DFT-PBEsol predicts that HfIrCoGa [#216] has a density of states within about 0.4 eV of the Fermi level of 0.459 states/eV per atom, a spin polarisation near the Fermi level of 23.45 % and a largest spin moment on one atom of 0.911 μB.
DFT (r2SCAN) predicts that the point defect Geᵢ⁰ in ordered Sn₀.₅Ge₀.₅ [#160] (simulation box of 32 atoms) has a density of states within about 0.4 eV of the Fermi level of 0.134 states/eV per atom.
DFT (r2SCAN) predicts that the point defect V_Ni⁰ (next to 6 Cu, 2 Ga and 4 Ni) in Ni₃Cu₂Ga [#65] (simulation box of 36 atoms) has a density of states within about 0.4 eV of the Fermi level of 0.659 states/eV per atom.
DFT (LDA) gives the point defect Sn_Sb (8-fold site) in CuZr₂Sb₃ [#115] (1 out of 12) a density of states within about 0.4 eV of the Fermi level of 0.561 states/eV per atom.
hybrid DFT (HSE06) predicts that Ag substituting for Pd (next to 2 Co and 10 Pd) in CoPd7 [Fm-3m] (1 in 28) has a density of states within about 0.4 eV of the Fermi level of 0.489 states/eV per atom, a spin polarisation near the Fermi level of -63.18 %, a net spin moment of the cell of 19.42 μB and a largest spin moment on one atom of 2.607 μB.
r²SCAN+SOC gives Y₄Ag [#87] a density of states within about 0.4 eV of the Fermi level of 1.248 states/eV per atom.
hybrid DFT (HSE06) gives the point defect Hf_Sc (next to 12 Co, 1 Sc and 3 Zr) in Sc₃ZrCo₈ [#160] (1 out of 9) a density of states within about 0.4 eV of the Fermi level of 0.745 states/eV per atom.
DFT (LDA) gives an isolated sheet of ZrMo₂Se₄Te₂ a density of states within about 0.4 eV of the Fermi level of 0.455 states/eV per atom.
DFT-PBEsol predicts that the point defect V_Ti⁰ (11-fold site) in Ti₆AlAs₂ [#157] (simulation box of 27 atoms) (remark: doubtful: a label or description may not fit the structure that was computed) has a density of states within about 0.4 eV of the Fermi level of 0.834 states/eV per atom.
DFT-PBEsol predicts that Re substituting for Si in ThSi2-type YSi2 [I41/amd] (1 in 20) has a density of states within about 0.4 eV of the Fermi level of 0.463 states/eV per atom.
DFT (r2SCAN) predicts that the point defect Ge_Si (4-fold site) in Sr₂MgPd₄Si₃ [#115] (1 out of 12) has a density of states within about 0.4 eV of the Fermi level of 0.490 states/eV per atom.
hybrid DFT (HSE06) predicts that CaZn₂GaAl [#119] has a density of states within about 0.4 eV of the Fermi level of 0.300 states/eV per atom.